DFT results

CaF2 (Fm-3m), vanadium (V, which isn't a vacancy) on Ca's site, in the growth that favours it most, with chemical potentials relative to the elements of 0 eV for V and -3.54 eV for Ca by r²SCAN with HSE06 band edges (remark: an unsure finite-size correction; not checked against measurements) → defect formation energy of the +3 charge state for EF at the valence band edge -8.50 eV, defect formation energy of the -3 charge state for EF at the valence band edge 28.21 eV
C2H2* → 2 CH* on N-precovered Rh(111) (4.0 N/nm²), A = 1.01 nm² by rev-vdW-DF2 (remark: this method missed its lab check on clean surfaces' barriers; the saddle has no imaginary mode on a rigid slab; any barrier to entering the layer is left out; DFT didn't follow the whole path) → transition-state energy relative to the gas-phase reactant -1.92 eV
gaseous Pt(allyl)2, name: bis(allyl)platinum by PBE0-D3(BJ)//ωB97X-D3(BJ) (remark: not checked against measurements; the ion is at best metastable) → EA_ad (rearranged anion structure) -0.13 eV, vertical detachment energy (VDE) of the structurally rearranged anion 0.31 eV
K3Au5Tl (Imma, no. 74), r²SCAN geometry, a < c < b setting by PBEsol → vF (Fermi-surface average) 5.00 ×10⁵ m/s
Me2NSiH3 on a clean Cu(111) surface, adsorbed as the whole molecule, 1.14 per square nanometre by rev-vdW-DF2 (remark: the same calculation in r2SCAN+rVV10 missed its lab check) → adsorption energy E_ads (negative = exothermic) -0.85 eV
the gas-phase dissociative electron attachment e⁻ + IrI(CO)3 → Ir(CO)3⁻ + I by r²SCAN-D4//ωB97X-D3(BJ) (remark: not checked against measurements) → reaction threshold energy from thermochemistry at 0 K 0.20 eV
amorphous phase of InGaZnO4 (270 K/ps quench), O atom (bonded to 1 Ga and 2 Zn; 3.10 Å from the defect) at an O vacancy holding one H (charge +1; as H on metal; the missing O was bonded to 2 In and 2 Zn; nearest metals Zn at 2.0 Å, Zn at 2.0 Å, In at 2.1 Å, Zn at 3.2 Å and Ga at 3.3 Å) by LAK on r²SCAN geometries (remark: such values missed their lab check; a learned potential made the glass; includes a lasting rearrangement of the glass) → ¹⁷O quadrupole coupling constant (C_Q) 5.24 MHz
reaction Ni(Me-amd)2* → Ni(Me-amd)* + Me-amd* on Si-terminated NiSi2(111), Me-amd: N,N'-dimethylacetamidinate by r²SCAN+rVV10//rev-vdW-DF2 (remark: the same calculation in rev-vdW-DF2 missed its lab check) → ETS − EIS, with the adsorbed reactant as initial state 0.52 eV, transition-state energy relative to the gas-phase reactant -3.77 eV
NH3(ads) → NH2(ads) + H(ads) on Mo(110) at a Br precoverage of 3.6 nm⁻², A = 1.12 nm² by rev-vdW-DF2 (remark: not checked against measurements) → reaction energy with each species adsorbed separately -0.79 eV
Si (Fd-3m, no. 227), interstitial Pt at the intrinsic stacking fault on (111), q = 0 by PBEsol on rescaled r²SCAN geometries (VASP) (remark: not checked against measurements) → minimum segregation energy over the fault sites (E_seg < 0 when bound) -0.378 eV
ZnO, substitutional Sc impurity at the Zn site by HSE06 → minimum Sc–O interatomic distance in charge state +1 1.98 Å, displacement of Sc from the lattice site in charge state +1 0.03 Å
amorphous indium zinc oxide with an atomic In:Zn ratio of 1:5, Zn atom (bonded to 4 O; 3.68 Å from the defect) at an O vacancy (charge 0; the missing O was bonded to 1 In and 4 Zn; nearest metals Zn at 1.7 Å, Zn at 1.7 Å, In at 2.3 Å, Zn at 2.3 Å and Zn at 2.4 Å) by r2SCAN (remark: not checked against measurements; a learned potential made the glass; it may ionize in a larger cell; with the core hole its sign may differ) → Zn 1s binding energy shift in the initial-state approximation, relative to the Zn mean in the pristine film -0.19 eV, Zn 1s binding energy shift in the initial-state approximation, relative to the same atom without the defect 0.10 eV
O-deficient site (V_O) with added N close to the a-HfO2/a-InGaZn4O7 interface, z = 2.7 Å into amorphous InGaZn4O7, with z = 0 at interface 1 by HISS (remark: one site in one model; the glass itself may hold the carrier; the same calculation in HSE06 missed its lab check) → thermodynamic transition level ε(0/-1) relative to the valence band maximum of amorphous InGaZn4O7 2.60 eV
Al3Hf (I4/mmm, no. 139), off-center Cl on Hf's site, tetragonal D0_22-ordered, space group I4/mmm (No. 139) by r2SCAN (remark: not checked against measurements) → defect formation energy relative to the lowest-energy Cl site at the Al-rich limit where a native defect becomes spontaneous 0.00 eV, defect formation energy relative to the lowest-energy Cl site at the Hf-rich limit where a native defect becomes spontaneous 2.76 eV, formation energy above that of the most favorable Cl site, for chemical potentials at the middle of their allowed range 1.14 eV
gas-phase dissociative ionization e⁻ + Hguan → CH3CHNC(N(CH3)2)NHCH(CH3)2⁺ + CH3 + 2 e⁻, parent molecule: N,N'-diisopropyl-N'',N''-dimethylguanidine by PBE0-D3(BJ)//ωB97X-D3(BJ) → reaction threshold energy from thermochemistry at 0 K 7.75 eV
amorphous HfO2 surface bearing 6.7 OH groups per nm², reaction [C2H5S]* + HfCp(NMe2)3 → NMe2* + [C2H5S]Hf(C5H5)(NMe2)2 (HfCp(NMe2)3 = (cyclopentadienyl)tris(dimethylamido)hafnium) at a full inhibitor layer of ethanethiol (bound by EtSH + OH* → C2H5S* + H2O; 3.3 per nm²), less one molecule per cell,, supercell area of 1.19 nm² by rev-vdW-DF2//r²SCAN+rVV10 (remark: not checked against measurements; one patch of a glass that a learned potential made; the separated products may be too high) → ΔEr for non-interacting reactants going to non-interacting products 0.24 eV
AlN, substitutional Sr impurity at the Al site, ground-state structure at each charge state q by HSE06 (remark: not checked against measurements) → ΔEf (q = +1, EF = E_VBM) at a hydrostatic volume change ΔV/V0 = -1.5% 325 meV, ΔEf (q = +1, EF = E_VBM) at a hydrostatic volume change ΔV/V0 = +1.5% -319 meV, formation enthalpy change of the defect in charge state +1 with -2% equibiaxial strain in the (001) plane, Fermi energy at the valence-band edge 454 meV, formation enthalpy change of the defect in charge state +1 with +2% equibiaxial strain in the (001) plane, Fermi energy at the valence-band edge -490 meV, strain-induced shift in formation energy for the lowest-energy defect orientation, uniaxial stress along [100], -1% strain, q = +1, EF = E_VBM 72 meV, strain-induced shift in formation energy for the lowest-energy defect orientation, uniaxial stress along [100], +1% strain, q = +1, EF = E_VBM -90 meV
wurtzite GaN alloyed with Er at 16.7% of the cation sites, zero stress, one Ga40Er8N48 special quasirandom structure (SQS) by HSE06 (remark: not checked against measurements) → κ⊥ (static, perpendicular to c, fixed strain) 10.02, static dielectric constant parallel to c at constant strain, ε∥^S 11.85
N-for-O substitution in amorphous In-Zn oxide with 1 In to every 1 Zn, O site originally coordinated by three Zn at 1.97, 1.98 and 2.02 Å and one In at 2.21 Å by HSE06 (remark: a learned potential made the glass; not checked against measurements, and a related check on crystals missed; one site in one model) → O vacancy filling energy relative to ½N2 (q = 0 empty, q = -1 filled, EF at the CBM, negative if exothermic) 0.39 eV, O vacancy filling energy relative to ½N2 (q = +2 empty, q = -1 filled, EF at the CBM, negative if exothermic) 1.33 eV
amorphous SiO2 surface bearing 4.1 OH groups per nm², reaction O-H* + Al(iBu)3 → O-Al(iBu)2* + isobutane (Al(iBu)3 = triisobutylaluminium), supercell area of 1.45 nm² by optB88-vdW//r²SCAN+rVV10 (remark: r2SCAN+rVV10 missed its lab check on barriers; one patch of a glass that a learned potential made; the reference surface relaxed to a lower form; the slab has a lower form) → transition-state energy relative to the separated reactants -1.23 eV
gaseous ZrEtCl3, name: trichloro(ethyl)zirconium by r²SCAN-D4//ωB97X-D3(BJ) (remark: not checked against measurements) → vertical ionization potential 9.48 eV, adiabatic ionization energy 8.70 eV, vertical first electron affinity 0.55 eV, adiabatic electron affinity (EA_a) 1.12 eV, VDE (anion) 1.68 eV
Cd adatom on porous free-standing graphene lacking one six-atom ring, the 6 dangling-bond edge atoms each capped by one H by RPBE on r²SCAN+rVV10 geometries (remark: not checked against measurements) → through-sheet diffusion barrier from where the atom lands 2.71 eV
non-crystalline ZrO2, one Ar atom, guest stationary in the most stable position of one cell, its centre 1.65 Å from the nearest atom of the empty glass, nearest guest–host pair Ar–O at 2.69 Å by r²SCAN+rVV10 (remark: a learned potential made the glass; bonds of the glass change) → highest harmonic frequency from the guest-only partial Hessian 250 cm^-1, 2nd highest harmonic eigenfrequency of the guest with the glass immobilised 160 cm^-1, 3rd highest harmonic vibrational wavenumber of the guest in the rigid glass 130 cm^-1
initially clean bixbyite In2O3(111) with 5.1 O atoms per nm² each replaced by 2 F, cell area 1.78 nm² by r²SCAN+rVV10 (remark: a rebuilt layer, which a real surface needn't reach; from a provisional projection) → baseline mean ICOHP per surviving In–O back bond, prior to modification, surface In that goes on to bond 1 added F -3.43 eV, final-state average ICOHP of the unbroken back bonds to O of surface In atoms having 1 added F neighbours -3.67 eV
β-Si3N4, substitutional P impurity at the N site, 3-coordinate N site, mean N–Si bond length 1.74 Å, spin-only moments 1 μB (charge -1) and 0 μB (charge -2), charge -2 in a higher-lying local minimum by r2SCAN (remark: one charge is never the lowest (negative U); such barriers missed their lab check, and real ones can be far lower) → classical electron-capture energy barrier from the crossing of the configuration-coordinate curves, initial charge -1 0.24 eV, Marcus barrier for electron capture in charge state -1 0.21 eV, Marcus barrier for valence-band hole capture by the -2 charge state 1.34 eV
SrZn2 (Imma), r2SCAN structure, axes a < c < b by r2SCAN → vF (Fermi-surface average) 5.64 ×10⁵ m/s
*CCCCC → *CCC + *C2 on the Al-terminated (100) facet of RuAl by optB88-vdW//rev-vdW-DF2 (remark: not checked against measurements) → reaction energy with each species adsorbed separately 0.96 eV
CH2NC(CH3)NC adsorbed on Ru(10-15) by rev-vdW-DF2 (remark: this method missed its lab check) → formation energy relative to CH4(g), NH3(g) and H2(g) 3.40 eV
reaction Co(iPr-dad)2* → Co(iPr-dad)* + iPr-dad* on Si-terminated CoSi2(111), iPr-dad: 1,4-diisopropyl-1,4-diazabutadiene by r²SCAN+rVV10//rev-vdW-DF2 (remark: this method puts whole depositions too far uphill) → reaction energy with each species adsorbed separately -3.72 eV
amorphous Al2O3 with 7.2 OH per nm², reaction O-[C5H15N2Si]* + MoO2Cl2 → O-MoOCl2(O[C5H15N2Si])* at a full inhibitor layer of tris(dimethylamino)(methyl)silane (bound by SiMe(NMe2)3 + H* → SiC5H15N2* + C2H7N; 1.8 per nm²), 1.11 nm² cell by HSE06-D3(BJ)//r²SCAN+rVV10 (remark: not checked against measurements; one patch of a glass that a learned potential made; other bonds change too; the slab has a lower form) → transition-state energy relative to the separated reactants 0.16 eV, activation barrier from the adsorbed state 1.43 eV, reaction energy from the separated reactants to the adsorbed products -0.78 eV
gas-phase EI fragmentation pathway SiH3 + e⁻ → SiH2 + H⁺ + 2e⁻ by ωB97M-V//ωB97X-D3(BJ) (remark: not checked against measurements) → reaction threshold energy from thermochemistry at 0 K 16.27 eV
rutile-type TiO2 with 1 C substituted for Ti per 8 formula units, stress-free, space group Cm by r²SCAN+rVV10 (remark: not checked against measurements) → O contribution to the valence band maximum 0.97, normalized projection of the CBM onto Ti atoms 0.94, normalized projection of the CBM onto O atoms 0.06